Task: estimate the revPBE+D3 result for Ba3Se9Ta2 (space group P21/c).
Answer: energy of formation -1.28 eV/atom

Task: estimate the HSE06+D3 result for Pb4FeSb6S14 (space group P21/c) (remark: D3 may have made this false).
Answer: energy of formation -0.47 eV/atom

Task: estimate the PBEsol result for tetragonal TlS (space group I4/mcm).
Answer: energy of formation -0.21 eV/atom
When TlS (I4/mcm) is measured, the formation enthalpy is -52.72 kJ/mol (298 K).

Task: estimate the rVV10 result for rhombohedral Br3Cr.
Answer: energy of formation -0.78 eV/atom
As measured, it has a formation enthalpy of -432.6 kJ/mol (298.15 K).